{"formula": "ordered Mg0.5Cd0.5Te", "sg": "P-4m2", "xc": "r2SCAN and r2SCAN+rVV10", "remark": "signs depend on the cell's orientation", "ionic contribution to the electro-optic coefficient r51 [pm/V]": 0.66, "ionic contribution to the electro-optic coefficient r13 [pm/V]": 0.43}
{"formula": "As4Ga2SiZn", "sg": "I-42m", "xc": "DFT (r2SCAN)", "remark": "signs depend on the cell's orientation", "ionic contribution to the electro-optic coefficient r63 [pm/V]": -0.64, "ionic contribution to the electro-optic coefficient r41 [pm/V]": -0.64}
{"formula": "ScIn(PO4)2", "sg": "I-4m2", "xc": "DFT (r2SCAN)", "remark": "signs depend on the cell's orientation", "ionic contribution to the electro-optic coefficient r51 [pm/V]": -1.41, "ionic contribution to the electro-optic coefficient r13 [pm/V]": -0.66}
{"formula": "half-Heusler HoNiSb", "xc": "DFT (r2SCAN)", "remark": "signs depend on the cell's orientation", "ionic contribution to the electro-optic coefficient r41 [pm/V]": -0.72}
{"formula": "In2O6Te", "sg": "P321", "xc": "DFT (r2SCAN)", "remark": "signs depend on the cell's orientation", "ionic contribution to the electro-optic coefficient r41 [pm/V]": -0.45, "ionic contribution to the electro-optic coefficient r11 [pm/V]": 0.07}
{"formula": "AsBaO6Sb", "sg": "P312", "xc": "DFT (r2SCAN)", "remark": "signs depend on the cell's orientation", "ionic contribution to the electro-optic coefficient r22 [pm/V]": -0.16, "ionic contribution to the electro-optic coefficient r41 [pm/V]": 0.01}
{"formula": "In2SeTe2", "sg": "Cc", "xc": "r2SCAN and r2SCAN+rVV10", "remark": "signs depend on the cell's orientation", "ionic contribution to the electro-optic coefficient r33 [pm/V]": -7.30, "ionic contribution to the electro-optic coefficient r23 [pm/V]": 3.53, "ionic contribution to the electro-optic coefficient r21 [pm/V]": -0.83, "ionic contribution to the electro-optic coefficient r62 [pm/V]": -0.63, "ionic contribution to the electro-optic coefficient r13 [pm/V]": 2.13, "ionic contribution to the electro-optic coefficient r11 [pm/V]": -0.37}
{"formula": "AgCr2O8Y", "sg": "I-4", "xc": "DFT (r2SCAN)", "remark": "signs depend on the cell's orientation", "ionic contribution to the electro-optic coefficient r51 [pm/V]": 0.43, "ionic contribution to the electro-optic coefficient r13 [pm/V]": -0.90, "ionic contribution to the electro-optic coefficient r63 [pm/V]": 0.92, "ionic contribution to the electro-optic coefficient r41 [pm/V]": 0.23}
{"formula": "GaO9P3", "sg": "Cc", "xc": "DFT (r2SCAN)", "remark": "signs depend on the cell's orientation", "ionic contribution to the electro-optic coefficient r23 [pm/V]": 0.23, "ionic contribution to the electro-optic coefficient r42 [pm/V]": 0.04, "ionic contribution to the electro-optic coefficient r21 [pm/V]": 0.23, "ionic contribution to the electro-optic coefficient r11 [pm/V]": 0.16, "ionic contribution to the electro-optic coefficient r33 [pm/V]": 0.10, "ionic contribution to the electro-optic coefficient r51 [pm/V]": -0.05}
{"formula": "In2Mg3Se6", "sg": "R3", "xc": "r2SCAN and r2SCAN+rVV10", "remark": "signs depend on the cell's orientation", "ionic contribution to the electro-optic coefficient r33 [pm/V]": -0.17, "ionic contribution to the electro-optic coefficient r11 [pm/V]": -0.15, "ionic contribution to the electro-optic coefficient r13 [pm/V]": 0.92, "ionic contribution to the electro-optic coefficient r51 [pm/V]": 0.08, "ionic contribution to the electro-optic coefficient r22 [pm/V]": -0.12, "ionic contribution to the electro-optic coefficient r41 [pm/V]": 0.10}
{"formula": "AgGaS4Si", "sg": "I-4", "xc": "DFT (r2SCAN)", "remark": "signs depend on the cell's orientation", "ionic contribution to the electro-optic coefficient r41 [pm/V]": 1.68, "ionic contribution to the electro-optic coefficient r63 [pm/V]": 1.00, "ionic contribution to the electro-optic coefficient r13 [pm/V]": 0.35, "ionic contribution to the electro-optic coefficient r51 [pm/V]": 0.54}
{"formula": "BeTe2Zn", "sg": "Pna2_1", "xc": "r2SCAN and r2SCAN+rVV10", "remark": "signs depend on the cell's orientation", "ionic contribution to the electro-optic coefficient r33 [pm/V]": -0.26, "ionic contribution to the electro-optic coefficient r23 [pm/V]": -0.18, "ionic contribution to the electro-optic coefficient r42 [pm/V]": -0.01, "ionic contribution to the electro-optic coefficient r51 [pm/V]": -0.05, "ionic contribution to the electro-optic coefficient r13 [pm/V]": 0.01}
{"formula": "Sn3GeSe4", "sg": "Pm", "xc": "r2SCAN and r2SCAN+rVV10", "remark": "signs depend on the cell's orientation", "ionic contribution to the electro-optic coefficient r33 [pm/V]": -3.80, "ionic contribution to the electro-optic coefficient r11 [pm/V]": 2.45, "ionic contribution to the electro-optic coefficient r62 [pm/V]": 0.53, "ionic contribution to the electro-optic coefficient r31 [pm/V]": -0.56, "ionic contribution to the electro-optic coefficient r51 [pm/V]": -0.58, "ionic contribution to the electro-optic coefficient r23 [pm/V]": -0.22}
{"formula": "ABW-type AlO4RbSi", "xc": "DFT (r2SCAN)", "remark": "signs depend on the cell's orientation", "ionic contribution to the electro-optic coefficient r23 [pm/V]": -0.87, "ionic contribution to the electro-optic coefficient r42 [pm/V]": -0.59, "ionic contribution to the electro-optic coefficient r13 [pm/V]": 0.72, "ionic contribution to the electro-optic coefficient r33 [pm/V]": -0.55, "ionic contribution to the electro-optic coefficient r51 [pm/V]": 0.36}
{"formula": "O6Sc2W", "sg": "P321", "xc": "DFT (r2SCAN)", "remark": "signs depend on the cell's orientation", "ionic contribution to the electro-optic coefficient r11 [pm/V]": 0.50, "ionic contribution to the electro-optic coefficient r41 [pm/V]": -0.51}
{"formula": "O6Pb2TiZr", "sg": "Cm", "xc": "DFT (r2SCAN)", "remark": "signs depend on the cell's orientation", "ionic contribution to the electro-optic coefficient r53 [pm/V]": 24.0, "ionic contribution to the electro-optic coefficient r33 [pm/V]": -11.7, "ionic contribution to the electro-optic coefficient r11 [pm/V]": 8.75, "ionic contribution to the electro-optic coefficient r23 [pm/V]": -7.56, "ionic contribution to the electro-optic coefficient r13 [pm/V]": 5.16, "ionic contribution to the electro-optic coefficient r31 [pm/V]": 3.58}